Calculated properties

With r²SCAN, we obtain for a vacancy on the O sublattice in monoclinic hafnium oxide (No. 14) (O site, CN = 3 (Hf), d_avg = 2.08 Å, M = 0 μB (q = +2), 1 μB (q = +1)) (remark: the host also self-traps holes; such values missed their lab check) an emission bandwidth at 0 K for hole capture by a center of charge +1 of 0.50 eV.
With HISS, we obtain for the Ir interstitial in silicon-I (net magnetization 0 μB (q = +1), 1 μB (q = 0)) (remark: the spin is unsure; such values missed their lab check) an emission FWHM at 0 K for electron capture in charge state +1 of 0.10 eV and an emission bandwidth at 0 K for hole capture by a center of charge 0 of 0.10 eV.
Calculations on Ta on Ge's site in diamond-cubic Ge (Fd-3m) (net spin 1 μB at charge 0 and 2 μB at charge -1) with r²SCAN (remark: such values missed their lab check) yield an emission FWHM at 0 K for electron capture in charge state 0 of 0.05 eV and an emission bandwidth at 0 K for hole capture by a center of charge -1 of 0.05 eV.
With r²SCAN, we obtain for the Y–vacancy complex (Y_Al–V_Al) in wurtzite aluminum nitride (overall spin moment 2 μB when the defect charge is +1, 3 μB when it is 0, metastable arrangement when it is 0) (remark: the same atoms are lower as another defect; a lower electronic state was found; such values missed their lab check) an emission FWHM at 0 K for electron capture in charge state +1 of 0.53 eV and an emission bandwidth at 0 K for hole capture by a center of charge 0 of 0.59 eV.